Simulation summary

SrAu2O4 (110) [I41/a] on SiO2 (101) [P41212] by r2SCAN+rVV10 with HSE06 band edges → valence offset (film less substrate) 3.46 eV, conduction offset (film less substrate) -0.971 eV
Sc4AlN3 (space group P63/mmc), wavelength: 450, thickness: 10 by r2SCAN, from the optical spectrum → plasma energy of the free electrons 3.70 eV
SrMg2Bi2 (0001) [P-3m1] with a CuBr (100) [F-43m] overlayer by r2SCAN+rVV10 → work of separation 0.738 J/m², shortest distance across 2.57 Å, interface dipole 0.911 eV
CdSnAs2 (110) [I-42d] with a BaZrO3 (100) [Pm-3m] overlayer, lattice match 4 by r2SCAN+rVV10 → work of separation 0.609 J/m², shortest distance across 2.05 Å, interface dipole -0.187 eV